Calculated properties

Formula & Space group & System & Theory & Remark & Result \\
\hline
BaSi7N10 & Pc & electrons & HSE06 with spin–orbit coupling & - & highest power factor over relaxation time (300 K) 4.3 ×10¹⁰ W/(m K² s); highest power factor over relaxation time (600 K) 10 ×10¹⁰ W/(m K² s); highest power factor over relaxation time (900 K) 16 ×10¹⁰ W/(m K² s) \\
LaZnSbO & P4/nmm, No. 129 & valence-band holes & r²SCAN with spin–orbit coupling & The undoped crystal's own electrons and holes change the coefficient by 10 μV/K or more up to 10¹⁹ per cm³ at 300 K, up to 10²⁰ at 600 K and up to 10²⁰ at 900 K, and the second set's often at heavier doping and lower temperature too. Those values, of which some even have their sign reversed, hang on the gap, and on giving electrons and holes the same relaxation time. r2SCAN can close a real gap. HSE06 gives these bands a gap of 0.36 eV & highest power factor over relaxation time (300 K) 7.0 ×10¹⁰ W/(m K² s); highest power factor over relaxation time (600 K) 24 ×10¹⁰ W/(m K² s); highest power factor over relaxation time (900 K) 44 ×10¹⁰ W/(m K² s) \\
La3Au3Sb4 & I-43d, No. 220 & valence-band holes & r²SCAN with spin–orbit coupling & The undoped crystal's own electrons and holes change the coefficient by 10 μV/K or more up to 10¹⁸ per cm³ at 600 K and up to 10¹⁹ at 900 K, and the second set's often at heavier doping and lower temperature too. Those values, of which some even have their sign reversed, hang on the gap, and on giving electrons and holes the same relaxation time. r2SCAN usually makes a gap too narrow. HSE06 gives these bands a gap of 0.77 eV & highest power factor over relaxation time (300 K) 11 ×10¹⁰ W/(m K² s); highest power factor over relaxation time (600 K) 23 ×10¹⁰ W/(m K² s); highest power factor over relaxation time (900 K) 30 ×10¹⁰ W/(m K² s) \\
G-La2Si2O7 & P2_1/c, No. 14 & conduction electrons & r²SCAN with spin–orbit coupling & The electrons are so heavy that they may hop rather than move in bands, which the calculation assumes & highest power factor over relaxation time (300 K) 1.7 ×10¹⁰ W/(m K² s); highest power factor over relaxation time (600 K) 1.4 ×10¹⁰ W/(m K² s); highest power factor over relaxation time (900 K) 1.1 ×10¹⁰ W/(m K² s) \\
AgAlSiSe4 & I-4 & electrons & HSE06 with spin–orbit coupling & - & highest power factor over relaxation time (with a coefficient of at least 100 microvolt per K, 300 K) 2.4 ×10¹⁰ W/(m K² s); highest power factor over relaxation time (with a coefficient of at least 100 microvolt per K, 600 K) 16 ×10¹⁰ W/(m K² s) \\
β-tridymite SiO2 & - & valence-band holes & r²SCAN with spin–orbit coupling & - & highest power factor over relaxation time (300 K) 37 ×10¹⁰ W/(m K² s); highest power factor over relaxation time (600 K) 57 ×10¹⁰ W/(m K² s); highest power factor over relaxation time (900 K) 65 ×10¹⁰ W/(m K² s) \\
ZrSnF6 & P2/c & holes & HSE06 with spin–orbit coupling & - & highest power factor over relaxation time (300 K) 7.1 ×10¹⁰ W/(m K² s); highest power factor over relaxation time (600 K) 17 ×10¹⁰ W/(m K² s); highest power factor over relaxation time (900 K) 22 ×10¹⁰ W/(m K² s) \\
ZrMo2O8 & Pmn21 & electrons & HSE06 with spin–orbit coupling & - & highest power factor over relaxation time (300 K) 3.9 ×10¹⁰ W/(m K² s); highest power factor over relaxation time (600 K) 9.1 ×10¹⁰ W/(m K² s); highest power factor over relaxation time (900 K) 14 ×10¹⁰ W/(m K² s) \\
bulk Janus 3R-MoSeS & - & valence-band holes & r²SCAN with spin–orbit coupling & The undoped crystal's own electrons and holes change the coefficient by 10 μV/K or more up to 10¹⁸ per cm³ at 900 K, and the second set's often at heavier doping and lower temperature too. Those values hang on the gap, and on giving electrons and holes the same relaxation time. r2SCAN usually makes a gap too narrow. HSE06 gives these bands a gap of 1.34 eV & highest power factor over relaxation time (with a coefficient of at least 100 microvolt per K, 900 K) 20 ×10¹⁰ W/(m K² s) \\
Be2SnSiAs4 & I-4 & holes & r²SCAN with spin–orbit coupling & The undoped crystal's own electrons and holes change the coefficient by 10 μV/K or more up to 10¹⁸ per cm³ at 900 K, and the second set's often at heavier doping and lower temperature too. Those values hang on the gap, and on giving electrons and holes the same relaxation time. r2SCAN usually makes a gap too narrow. HSE06 gives these bands a gap of 1.20 eV & highest power factor over relaxation time (with a coefficient of at least 100 microvolt per K, 300 K) 6.2 ×10¹⁰ W/(m K² s); highest power factor over relaxation time (with a coefficient of at least 100 microvolt per K, 600 K) 26 ×10¹⁰ W/(m K² s) \\
Dion–Jacobson RbSr2Nb3O10 & - & valence-band holes & HSE06 with spin–orbit coupling & - & highest power factor over relaxation time (300 K) 25 ×10¹⁰ W/(m K² s); highest power factor over relaxation time (600 K) 41 ×10¹⁰ W/(m K² s); highest power factor over relaxation time (900 K) 51 ×10¹⁰ W/(m K² s) \\
HoP5 & P2_1/m, No. 11 & conduction electrons & r²SCAN with spin–orbit coupling & The undoped crystal's own electrons and holes change the coefficient by 10 μV/K or more up to 10¹⁹ per cm³ at 600 K and up to 10¹⁹ at 900 K, and the second set's often at heavier doping and lower temperature too. Those values hang on the gap, and on giving electrons and holes the same relaxation time. r2SCAN usually makes a gap too narrow. In the DFT code and without spin-orbit coupling, HSE06 gives these bands a gap of 0.67 eV & highest power factor over relaxation time (with a coefficient of at least 100 microvolt per K, 600 K) 11 ×10¹⁰ W/(m K² s) \\